Calculated properties

When the reaction O-H* + O-Fe(iPr-amd)* → (O)2Fe* + HiPr-amd (later ligand exchange; following O-H* + Fe(iPr-amd)2 → O-Fe(iPr-amd)* + HiPr-amd; the grafted Fe is bonded to one O of the surface; iPr-amd = N,N'-diisopropylacetamidinato) on amorphous SiO2 with 4.1 OH groups per square nanometer (1.45 nm² surface cell) is calculated with r²SCAN+rVV10 (remark: may be largely strain; one patch of a glass that a learned potential made), the zero-point vibrational energy (ZPVE) correction to the reaction energy for forming the separated products is 0.03 eV.